[HSE06 hybrid DFT] 1T-chromium ditelluride, 2D slab, 3 layers: net magnetic moment μ = 0.9 μ_B/atom
[GGA-PBEsol] PtCrSb2 [P-3m1], (10-10) facet, 14.3 Å film: surface energy σ = 0.8 J m-2
[GGA-PBE] CoFe [Cmmm], (010) surface, 6.1 Å film: density of states within about 0.2 eV of the Fermi energy = 0.829 states/eV per atom, spin polarization near the Fermi level = -67.60 %, maximum site-projected spin moment = 2.822 μB
[GGA-PBEsol] PbO, sheet: ionization potential (IP) = 4.6 eV
[GGA-PBEsol] CuAgInSn [P3m1]: atomic volume = 21 Å³/atom
[PW91] B33 ZrNi [Cmcm], (001) surface, 4.1 Å film: surface energy σ = 2.0 J m-2
[MACE-MPA-0 (machine-learned potential)] magnesia [Fm-3m], (001) facet, 8.3 Å film: surface energy σ = 0.7 J m-2; vs expt.: surface energy = 1.2 J/m² ((001) face, extrapolated to 0 K, cleavage or contact angle)
[GGA-PBEsol] TaNb2N3 [P-6m2], (11-20) facet, 4.4 Å film: density of states within about 0.2 eV of the Fermi energy = 0.860 states/eV per atom
[GGA-PBEsol] PtPdSi2 [Pmc21], (010) facet, 18.0 Å film: density of states within about 0.2 eV of the Fermi energy = 0.422 states/eV per atom
[vdW-DF] rutile TiO2 [P42/mnm], (001) surface, 5.9 Å film: EA = 4.1 eV; vs expt.: TiO2 (rutile, P42/mnm): electron affinity = 4 eV (single crystal, derived from Au barrier height, assuming effective mass 9 m0, Au Schottky barrier)
[PET-MAD-S 1.6 (machine-learned potential)] gallium [Cmce], (010) facet, 15.6 Å film: surface energy σ = 1.0 J m-2; vs expt.: Ga (Cmce): mean surface energy = 0.77 J/m² (293 K)
[GGA-PBE] Pb3S2Se [Immm], (001) facet, 6.3 Å film (remark: doubtful: it includes the strain energy of another functional's geometry): surface energy σ = 0.6 J m-2
[GGA-PBEsol] GaAlNP [Pm], Ge atom occupying a N lattice site (next to 3 Al and 1 Ga), 1 in 8: density of states within about 0.4 eV of the Fermi energy = 0.127 states/eV per atom
[rev-vdW-DF2] orthorhombic silicon phosphide [Cmc21], 2D slab, 1 layer: average electron effective mass = 0.26 mₑ
[HSE06@PBE] rhombohedral Bi2Te3 [R-3m], sheet, 2 layers: ionization potential (IP) = 5.3 eV; vs expt.: Bi2Te3 (R-3m): ionisation energy = 5.3 eV (photoemission threshold)
[rSCAN] Na3HfF8 [Cmcm], neutral H interstitial, 24-atom cell, from the pure elements (remark: doubtful: it includes the strain energy of another functional's geometry): formation energy = -4.3 eV
[DFT-LDA] MnBi2Te4 [R-3m], 2D slab, 2 layers: cleavage energy = 0.3 J m-2
[GGA-PBEsol] vanadium disulfide [P42/mnm], (100) facet, 17.0 Å film: nearest-neighbor distance averaged over all atoms = 2.246 Å, distance between the top and bottom atomic planes of the slab = 16.76 Å, shortest interatomic distance = 2.179 Å
[PBE+D3(BJ)] 1T-PtSe2 [P-3m1], sheet, 3 layers: cleavage energy = 0.7 J m-2
[GGA-PBEsol] orthorhombic dinickel silicide, (001) facet, 10.5 Å film: vacuum work function = 4.6 eV; vs expt.: Ni2Si (Pnma): work function = 4.94 eV
[DFT-LDA] PtPdSe2S2 [P21/c], (001) facet, 11.3 Å film: nearest-neighbor distance averaged over all atoms = 2.266 Å, distance between the top and bottom atomic planes of the slab = 10.54 Å, shortest interatomic distance = 2.108 Å
[GGA-PBEsol] WMo2N3 [P-6m2], (11-20) facet, 4.3 Å film: calculated band gap = 0.0 eV
[r2SCAN meta-GGA] Ru3Pt [Imm2], (100) surface, 4.1 Å film (remark: doubtful): density of states within about 0.2 eV of the Fermi energy = 1.356 states/eV per atom
[DFT-LDA] rutile MgF2 [P42/mnm], (001) surface, 6.2 Å film: ionization potential (IP) = 8.4 eV